Within GGA-PBEsol, O substituting for F (site 2 of 2) in Sr2ZnTe2F2 (No. 115) (1 in every 8 substituted) is found to have a total magnetic moment per cell of 1 μ_B and a largest single-site spin moment (m_max) of 0.073 μ_B.
P substituting for S in Cs2CdS2 (No. 72) (1 in every 12 substituted) was studied in r2SCAN+D3(BJ)-ATM, where its total magnetic moment per cell equals 1 μ_B and its largest single-site spin moment (m_max) equals 0.549 μ_B.
A neutral Co-on-La antisite in LaCo (P63/mmc) (32-atom cell) was studied in r²SCAN (remark: doubtful: the cell, or its vacuum, may be too small for this result), where its total magnetic moment per cell equals 10.77 μ_B.
Within r2SCAN+rVV10, Au substituting for Zn in MgHg2ZnS4 (No. 160) (1 in every 4 substituted) (remark: doubtful: the moment doesn't fit the electron count, so bands are partly filled on this k-mesh) is found to have a total magnetic moment per cell of 0.556 μ_B and a largest single-site spin moment (m_max) of 0.146 μ_B.
Within r2SCAN+rVV10, a neutral B-site vacancy in CoGaB2O6 (No. 148) (40 atoms/cell) is found to have a total magnetic moment per cell of 7 μ_B and a largest single-site spin moment (m_max) of 2.972 μ_B.
Within GGA-PBEsol, Re substituting for W in wolframite-type magnesium tungsten oxide (1 in every 4 substituted) is found to have a total magnetic moment per cell of 1 μ_B.
C substituting for N (next to 6 Al) in YSc2Al3N6 (P-3m1) (1 in 24) was studied in PBEsol+SOC, where its total magnetic moment per cell equals 0.959 μ_B, its largest single-site spin moment (m_max) equals 0.253 μ_B and its largest orbital moment magnitude on any atom equals 0.000 μ_B.
Ni substituting for P in Zn2PN3 (Cmc21) (25% Ni) was studied in PBEsol+U, where its total magnetic moment per cell equals 1.044 μ_B and its largest single-site spin moment (m_max) equals 0.915 μ_B.
Within r²SCAN, Pt substituting for Ni in NiAlS2 (No. 122) (10% Pt doping) is found to have a total magnetic moment per cell of 10 μ_B.
Within r²SCAN, Pt substituting for Mg in zinc blende magnesium selenide (No. 216) (1 in every 27 substituted) is found to have a total magnetic moment per cell of 2 μ_B and a largest single-site spin moment (m_max) of 0.926 μ_B.
N substituting for O in La4MnOS6 (P63mc) (1 in 4) was studied in GGA-PBEsol (remark: not the ground state), where its total magnetic moment per cell equals 19 μ_B and its largest single-site spin moment (m_max) equals 4.064 μ_B.
Ga substituting for Mg in karrooite (magnesium dititanate) (1 in every 6 substituted) was studied in MS1, where its total magnetic moment per cell equals 1 μ_B and its largest single-site spin moment (m_max) equals 0.114 μ_B.
Within HSE, a neutral Bi-site vacancy (site 3 of 4) in CdGa4Bi4S (No. 8) (30 atoms/cell) (remark: doubtful) is found to have a total magnetic moment per cell of 0.001 μ_B and a largest single-site spin moment (m_max) of 0.000 μ_B.
Within AK13, H substituting for O (3-fold site) in M-type lutetium tantalate (6.25% H doping) is found to have a total magnetic moment per cell of 0.999 μ_B and a largest single-site spin moment (m_max) of 0.762 μ_B.
Ge substituting for O (2-fold site) in palmierite-type Ba3Nb2O8 (R-3m) (1 in 32) was studied in AM05, where its total magnetic moment per cell equals 1.999 μ_B and its largest single-site spin moment (m_max) equals 0.573 μ_B.
Cu substituting for Ge in zinc metagermanate (No. 62) (1 in every 8 substituted) was studied in vdW-DF2, where its total magnetic moment per cell equals 1 μ_B and its largest single-site spin moment (m_max) equals 0.395 μ_B.
Ga substituting for Zn in Zn2Cr3O8 (No. 12) (1 in every 4 substituted) was studied in HSE, where its total magnetic moment per cell equals 13 μ_B and its largest single-site spin moment (m_max) equals 2.187 μ_B.
Within MGGAC, a neutral H interstitial in NaHgBiF6 (No. 143) (27 atoms/cell) is found to have a total magnetic moment per cell of 1.001 μ_B and a largest single-site spin moment (m_max) of 0.459 μ_B.
Ag substituting for Y in thortveitite-type YDS (1 in every 6 substituted) was studied in GGA-PBEsol, where its total magnetic moment per cell equals 2 μ_B and its largest single-site spin moment (m_max) equals 0.755 μ_B.
Within rVV10, a neutral S-site vacancy (site 3 of 3) in Hf2Zr2S3Se5 (No. 1) (24 atoms/cell) (remark: doubtful: the moment doesn't fit the electron count, so bands are partly filled on this k-mesh) is found to have a total magnetic moment per cell of 1.3 μ_B and a largest single-site spin moment (m_max) of 0.220 μ_B.
Within optB88-vdW, Ge substituting for Mo in orthorhombic molybdic oxide (12.5% Ge doping) is found to have a total magnetic moment per cell of 2 μ_B and a largest single-site spin moment (m_max) of 0.911 μ_B.
Within r2SCAN+rVV10, In substituting for Ti in Ruddlesden–Popper Sr3Ti2O7 (No. 139) (1 in every 8 substituted) is found to have a total magnetic moment per cell of 1 μ_B and a largest single-site spin moment (m_max) of 0.113 μ_B.
Ni substituting for Al in chalcopyrite silver aluminum disulfide (No. 122) (1 in every 10 substituted) was studied in GGA-PBEsol, where its total magnetic moment per cell equals 3 μ_B and its largest single-site spin moment (m_max) equals 1.286 μ_B.
Within GGA-PBEsol, neutral antisite Rh on the Li sublattice in LiScRhSb (No. 216) (64 atoms/cell) is found to have a total magnetic moment per cell of 1.996 μ_B and a largest single-site spin moment (m_max) of 0.683 μ_B.